Relaxed structures from a DFT study of Si2H6 adsorbed on hydroxylated monoclinic HfO2(001), with 7.6 bridging OH per nm²

They can include metastable forms and reference structures, such as a clean host or a free molecule. Learned potentials proposed many of the starting structures, and made any amorphous part.

A slab (H22Hf32O72Si2), relaxed in r2SCAN+rVV10 with the first 36 atoms held:
128
Lattice="10.179 0 0 0 10.3684 0 0 0 32" pbc="T T F"
H 3.292 1.962 5
H 8.381 1.962 5.001
H 3.289 7.146 5
H 8.379 7.145 5
O 3.831 1.323 5.473
O 8.92 1.323 5.473
O 3.829 6.508 5.472
O 8.919 6.507 5.472
H 0.565 0.193 5.641
H 5.654 0.192 5.641
H 0.564 5.377 5.64
H 5.653 5.374 5.643
O 4.339 3.885 5.775
O 9.429 3.885 5.775
O 4.34 9.069 5.774
O 9.429 9.069 5.774
O 1.188 0.791 6.1
O 6.277 0.791 6.099
O 1.187 5.975 6.099
O 6.276 5.973 6.1
Hf 2.993 4.966 6.691
Hf 8.083 4.966 6.691
Hf 2.994 10.15 6.691
Hf 8.083 10.15 6.691
Hf 5.069 2.405 6.925
Hf 10.159 2.406 6.925
Hf 5.069 7.59 6.924
Hf 10.158 7.59 6.924
O 1.733 3.438 7.218
O 6.823 3.437 7.218
O 1.733 8.621 7.218
O 6.823 8.621 7.218
O 3.591 1.225 8.029
O 8.681 1.225 8.029
O 3.591 6.409 8.028
O 8.681 6.409 8.028
O 4.034 3.887 8.312
O 9.123 3.887 8.312
O 4.035 9.072 8.312
O 9.123 9.072 8.314
O 0.814 1.644 8.836
O 5.905 1.643 8.835
O 0.815 6.827 8.834
O 5.904 6.828 8.834
Hf 2.463 2.771 9.202
Hf 7.553 2.771 9.202
Hf 2.463 7.955 9.202
Hf 7.551 7.956 9.204
Hf 4.702 0.217 9.657
Hf 9.789 0.218 9.656
Hf 4.698 5.402 9.654
Hf 9.789 5.402 9.654
O 1.296 4.256 9.947
O 6.386 4.258 9.946
O 1.3 9.446 9.943
O 6.389 9.444 9.95
O 3.131 1.327 10.599
O 8.219 1.327 10.598
O 3.129 6.511 10.596
O 8.219 6.511 10.597
O 3.62 3.839 10.877
O 8.711 3.838 10.875
O 3.626 9.022 10.876
O 8.712 9.024 10.883
O 0.361 0.902 11.536
O 5.453 0.903 11.537
O 0.36 6.085 11.531
O 5.453 6.089 11.53
Hf 2.054 4.947 11.819
Hf 7.145 4.95 11.817
Hf 2.054 10.129 11.818
Hf 7.15 10.135 11.827
Hf 4.279 2.396 12.272
Hf 9.377 2.401 12.274
Hf 4.294 7.585 12.271
Hf 9.377 7.582 12.273
O 0.856 3.511 12.632
O 5.94 3.513 12.624
O 0.87 8.676 12.61
O 5.962 8.687 12.625
O 2.7 1.278 13.172
O 7.805 1.285 13.175
O 2.722 6.461 13.167
O 7.799 6.468 13.172
O 3.168 3.944 13.441
O 8.256 3.951 13.431
O 3.177 9.129 13.435
O 8.274 9.139 13.46
O 4.983 1.763 14.263
O 10.078 1.769 14.28
O 5.008 6.94 14.272
O 10.098 6.927 14.259
Hf 6.751 2.765 14.531
Hf 1.687 7.931 14.529
Hf 6.769 7.951 14.549
Hf 1.676 2.76 14.552
Hf 3.737 0.214 14.791
Hf 8.834 0.229 14.818
Hf 3.752 5.395 14.79
Hf 8.837 5.398 14.785
O 5.576 4.4 15.347
O 0.489 9.556 15.287
O 5.564 9.584 15.319
O 0.477 4.394 15.351
O 2.397 1.297 15.724
O 7.399 1.264 15.696
O 2.404 6.47 15.715
O 7.502 6.482 15.722
H 6.183 10.229 15.729
H 1.101 5.003 15.798
H 6.197 5.003 15.804
H 1.085 10.138 15.797
O 2.924 3.849 15.998
O 8.017 3.829 15.983
O 2.911 9.028 15.993
O 8.011 9.044 16.03
H 8.594 3.202 16.425
H 8.559 8.374 16.448
H 3.452 3.203 16.472
H 3.44 8.39 16.476
H 9.73 1.043 17
H 6.119 0.126 18.028
H 6.663 2.494 18.27
Si 9.27 0.669 18.379
H 9.618 9.609 18.58
Si 6.997 1.114 18.697
H 10.105 1.492 19.293
H 6.752 1.019 20.164

A slab (H22Hf32O72Si2), relaxed in r2SCAN+rVV10 with the first 36 atoms held:
128
Lattice="10.179 0 0 0 10.3684 0 0 0 32" pbc="T T F"
H 3.292 1.962 5
H 8.381 1.962 5.001
H 3.289 7.146 5
H 8.379 7.145 5
O 3.831 1.323 5.473
O 8.92 1.323 5.473
O 3.829 6.508 5.472
O 8.919 6.507 5.472
H 0.565 0.193 5.641
H 5.654 0.192 5.641
H 0.564 5.377 5.64
H 5.653 5.374 5.643
O 4.339 3.885 5.775
O 9.429 3.885 5.775
O 4.34 9.069 5.774
O 9.429 9.069 5.774
O 1.188 0.791 6.1
O 6.277 0.791 6.099
O 1.187 5.975 6.099
O 6.276 5.973 6.1
Hf 2.993 4.966 6.691
Hf 8.083 4.966 6.691
Hf 2.994 10.15 6.691
Hf 8.083 10.15 6.691
Hf 5.069 2.405 6.925
Hf 10.159 2.406 6.925
Hf 5.069 7.59 6.924
Hf 10.158 7.59 6.924
O 1.733 3.438 7.218
O 6.823 3.437 7.218
O 1.733 8.621 7.218
O 6.823 8.621 7.218
O 3.591 1.225 8.029
O 8.681 1.225 8.029
O 3.591 6.409 8.028
O 8.681 6.409 8.028
O 4.037 3.888 8.313
O 9.123 3.889 8.314
O 4.034 9.07 8.307
O 9.123 9.07 8.306
O 0.814 1.648 8.835
O 5.903 1.645 8.833
O 0.81 6.831 8.84
O 5.905 6.828 8.838
Hf 2.463 2.775 9.203
Hf 7.549 2.777 9.203
Hf 2.464 7.953 9.198
Hf 7.556 7.953 9.202
Hf 4.694 0.217 9.649
Hf 9.79 0.216 9.648
Hf 4.708 5.399 9.66
Hf 9.791 5.4 9.663
O 1.305 4.271 9.938
O 1.3 9.445 9.935
O 6.383 9.438 9.938
O 6.397 4.269 9.952
O 3.128 1.327 10.594
O 8.216 1.327 10.589
O 3.132 6.511 10.601
O 8.212 6.511 10.626
O 3.628 3.84 10.876
O 8.714 3.844 10.88
O 3.618 9.018 10.869
O 8.71 9.017 10.862
O 0.355 0.893 11.524
O 5.45 0.897 11.517
O 0.356 6.076 11.545
O 5.452 6.082 11.549
Hf 2.064 4.946 11.826
Hf 7.154 4.949 11.846
Hf 2.047 10.127 11.811
Hf 7.15 10.142 11.791
Hf 4.293 2.396 12.266
Hf 9.39 2.409 12.263
Hf 4.258 7.57 12.266
Hf 9.365 7.574 12.282
O 0.897 3.473 12.585
O 5.99 3.465 12.588
O 0.838 8.692 12.614
O 5.927 8.703 12.625
O 2.717 1.273 13.16
O 7.816 1.279 13.151
O 2.699 6.463 13.178
O 7.764 6.47 13.257
O 3.195 3.954 13.449
O 3.154 9.124 13.423
O 8.243 9.141 13.4
O 8.301 3.953 13.459
O 5.018 1.718 14.232
O 10.105 1.75 14.242
O 4.97 6.952 14.269
O 10.058 6.953 14.252
Hf 1.706 2.738 14.517
Hf 6.787 2.721 14.504
Hf 6.71 7.987 14.476
Hf 1.658 7.948 14.553
Hf 3.749 0.195 14.777
Hf 8.866 0.205 14.751
Hf 3.712 5.415 14.843
Hf 8.893 5.403 14.861
O 5.53 4.309 15.222
O 0.506 4.371 15.224
O 0.507 9.616 15.33
O 5.587 9.61 15.321
O 7.497 1.236 15.703
O 2.412 1.277 15.711
H 6.103 4.89 15.747
O 2.287 6.456 15.702
H 6.232 10.265 15.678
H 1.07 4.965 15.765
O 7.274 6.415 15.817
O 8.07 8.925 15.84
H 1.138 10.238 15.752
O 2.881 3.833 16.003
O 7.947 3.814 15.971
O 2.95 9.001 15.96
H 3.406 3.206 16.506
H 8.357 3.271 16.647
H 3.43 8.423 16.562
H 9.245 5.945 16.767
H 8.173 8.729 16.778
H 4.511 5.891 17.085
Si 7.717 6.312 17.473
H 4.902 8.082 17.799
Si 5.382 6.683 18.04
H 8.334 7.53 18.088
H 7.941 5.122 18.342
H 4.862 6.296 19.382

A slab (H22Hf32O72Si2), relaxed in r2SCAN+rVV10 with the first 36 atoms held:
128
Lattice="10.179 0 0 0 10.3684 0 0 0 32" pbc="T T F"
H 3.292 1.962 5
H 8.381 1.962 5.001
H 3.289 7.146 5
H 8.379 7.145 5
O 3.831 1.323 5.473
O 8.92 1.323 5.473
O 3.829 6.508 5.472
O 8.919 6.507 5.472
H 0.565 0.193 5.641
H 5.654 0.192 5.641
H 0.564 5.377 5.64
H 5.653 5.374 5.643
O 4.339 3.885 5.775
O 9.429 3.885 5.775
O 4.34 9.069 5.774
O 9.429 9.069 5.774
O 1.188 0.791 6.1
O 6.277 0.791 6.099
O 1.187 5.975 6.099
O 6.276 5.973 6.1
Hf 2.993 4.966 6.691
Hf 8.083 4.966 6.691
Hf 2.994 10.15 6.691
Hf 8.083 10.15 6.691
Hf 5.069 2.405 6.925
Hf 10.159 2.406 6.925
Hf 5.069 7.59 6.924
Hf 10.158 7.59 6.924
O 1.733 3.438 7.218
O 6.823 3.437 7.218
O 1.733 8.621 7.218
O 6.823 8.621 7.218
O 3.591 1.225 8.029
O 8.681 1.225 8.029
O 3.591 6.409 8.028
O 8.681 6.409 8.028
O 4.033 3.887 8.312
O 9.123 3.887 8.312
O 4.035 9.072 8.311
O 9.123 9.072 8.313
O 0.814 1.645 8.836
O 5.905 1.643 8.835
O 0.815 6.828 8.835
O 5.904 6.827 8.834
Hf 2.463 2.771 9.203
Hf 7.553 2.771 9.203
Hf 2.463 7.956 9.202
Hf 7.551 7.957 9.203
Hf 4.701 0.217 9.657
Hf 9.789 0.218 9.656
Hf 4.698 5.402 9.654
Hf 9.789 5.401 9.654
O 1.297 4.256 9.947
O 6.385 4.256 9.947
O 1.3 9.447 9.942
O 6.389 9.444 9.948
O 3.13 1.327 10.599
O 8.217 1.327 10.601
O 3.129 6.511 10.596
O 8.219 6.511 10.595
O 3.621 3.838 10.879
O 8.711 3.836 10.875
O 3.624 9.023 10.874
O 8.712 9.024 10.879
O 0.36 0.902 11.538
O 5.452 0.904 11.537
O 0.359 6.083 11.532
O 5.452 6.089 11.529
Hf 2.052 4.945 11.82
Hf 7.144 4.948 11.816
Hf 2.056 10.132 11.818
Hf 7.149 10.136 11.825
Hf 4.283 2.398 12.276
Hf 9.375 2.399 12.277
Hf 4.29 7.584 12.268
Hf 9.379 7.585 12.269
O 0.856 3.508 12.631
O 5.942 3.513 12.629
O 0.871 8.678 12.606
O 5.957 8.688 12.62
O 2.704 1.28 13.175
O 7.8 1.283 13.184
O 2.717 6.461 13.166
O 7.799 6.469 13.166
O 3.167 3.944 13.443
O 8.257 3.95 13.431
O 3.178 9.131 13.435
O 8.271 9.139 13.449
O 4.992 1.762 14.272
O 10.08 1.764 14.284
O 5.002 6.939 14.266
O 10.095 6.939 14.259
Hf 6.76 2.768 14.54
Hf 1.688 7.934 14.528
Hf 6.766 7.947 14.537
Hf 1.672 2.761 14.553
Hf 3.738 0.218 14.792
Hf 8.836 0.22 14.816
Hf 3.748 5.395 14.79
Hf 8.834 5.406 14.779
O 0.476 4.402 15.342
O 5.57 4.401 15.344
O 0.493 9.566 15.286
O 5.563 9.581 15.319
O 2.394 1.296 15.725
O 7.447 1.287 15.724
O 2.401 6.473 15.715
O 7.493 6.484 15.714
H 1.097 5.009 15.794
H 6.192 5.005 15.797
H 1.092 10.157 15.783
H 6.178 10.196 15.769
O 2.918 3.85 16
O 8.004 3.857 15.976
O 2.913 9.03 15.992
O 7.995 9.03 16.003
H 3.45 3.206 16.475
H 8.584 3.272 16.47
H 3.445 8.39 16.471
H 8.52 8.373 16.467
H 9.633 0.434 17.259
H 9.598 2.717 17.93
H 6.15 2.418 17.995
H 6.274 10.355 18.101
Si 9.151 1.353 18.33
Si 6.829 1.258 18.624
H 9.907 0.995 19.557
H 6.545 1.311 20.085

A slab (H22Hf32O72Si2), relaxed in r2SCAN+rVV10 with the first 36 atoms held:
128
Lattice="10.179 0 0 0 10.3684 0 0 0 32" pbc="T T F"
H 3.292 1.962 5
H 8.381 1.962 5.001
H 3.289 7.146 5
H 8.379 7.145 5
O 3.831 1.323 5.473
O 8.92 1.323 5.473
O 3.829 6.508 5.472
O 8.919 6.507 5.472
H 0.565 0.193 5.641
H 5.654 0.192 5.641
H 0.564 5.377 5.64
H 5.653 5.374 5.643
O 4.339 3.885 5.775
O 9.429 3.885 5.775
O 4.34 9.069 5.774
O 9.429 9.069 5.774
O 1.188 0.791 6.1
O 6.277 0.791 6.099
O 1.187 5.975 6.099
O 6.276 5.973 6.1
Hf 2.993 4.966 6.691
Hf 8.083 4.966 6.691
Hf 2.994 10.15 6.691
Hf 8.083 10.15 6.691
Hf 5.069 2.405 6.925
Hf 10.159 2.406 6.925
Hf 5.069 7.59 6.924
Hf 10.158 7.59 6.924
O 1.733 3.438 7.218
O 6.823 3.437 7.218
O 1.733 8.621 7.218
O 6.823 8.621 7.218
O 3.591 1.225 8.029
O 8.681 1.225 8.029
O 3.591 6.409 8.028
O 8.681 6.409 8.028
O 4.035 3.888 8.305
O 9.133 3.884 8.312
O 4.029 9.065 8.327
O 9.12 9.071 8.309
O 0.816 1.642 8.828
O 5.898 1.637 8.846
O 0.827 6.822 8.833
O 5.915 6.817 8.788
Hf 2.459 2.784 9.198
Hf 7.553 2.766 9.194
Hf 2.463 7.958 9.225
Hf 7.542 7.951 9.187
Hf 9.785 0.222 9.647
Hf 4.708 5.415 9.647
Hf 4.687 0.206 9.662
Hf 9.822 5.394 9.661
O 6.394 4.261 9.915
O 6.373 9.439 9.941
O 1.32 4.259 9.978
O 1.282 9.438 9.953
O 3.115 1.334 10.6
O 8.215 1.321 10.594
O 3.128 6.506 10.638
O 8.241 6.507 10.584
O 3.663 3.847 10.862
O 8.718 3.837 10.869
O 3.583 9.008 10.929
O 8.689 9.016 10.86
O 5.565 6.182 11.419
O 0.379 0.931 11.505
O 5.422 0.879 11.549
O 0.366 6.117 11.541
Hf 7.133 4.945 11.779
Hf 2.065 10.145 11.811
Hf 7.115 10.125 11.81
Hf 2.126 4.986 11.87
Hf 4.27 2.422 12.233
Hf 9.296 7.553 12.21
Hf 9.39 2.405 12.252
Hf 4.269 7.459 12.358
O 5.971 3.474 12.567
O 5.943 8.669 12.629
O 0.768 8.761 12.612
O 0.849 3.532 12.659
O 2.724 1.263 13.171
O 7.803 1.297 13.161
O 7.739 6.464 13.172
O 2.345 6.493 13.348
O 8.259 3.953 13.446
O 8.26 9.163 13.422
O 3.159 3.832 13.469
O 3.12 9.136 13.614
O 10.111 1.713 14.242
O 5 1.779 14.257
O 9.934 6.993 14.301
O 4.952 7.06 14.345
Hf 1.473 7.986 14.375
Hf 1.654 2.798 14.526
Hf 6.779 2.754 14.483
Hf 6.786 7.968 14.505
Hf 3.793 5.455 14.643
Hf 8.857 0.212 14.78
Hf 3.771 0.307 14.774
Hf 8.755 5.398 14.81
O 5.551 4.432 15.174
O 0.375 4.364 15.34
O 5.654 9.676 15.315
O 0.542 9.632 15.46
H 6.14 5.07 15.642
O 2.394 1.289 15.733
O 7.476 1.264 15.694
O 7.364 6.445 15.717
H 1.165 10.358 15.712
H 6.299 10.352 15.656
O 2.535 6.947 15.919
O 7.913 3.825 16.008
O 2.749 4.012 15.984
H 0.943 4.721 16.038
O 8.058 8.999 15.964
H 8.461 3.164 16.437
H 8.596 8.382 16.463
H 4.649 9.158 16.485
H 3.3 3.492 16.574
O 3.676 9.227 16.698
H 9.779 6.193 17.124
Si 3.029 7.782 17.227
H 4.097 7.041 17.938
H 1.881 8.123 18.09
Si 9.005 6.303 18.397
H 8.401 7.654 18.449
H 7.987 5.24 18.477
H 9.991 6.164 19.498
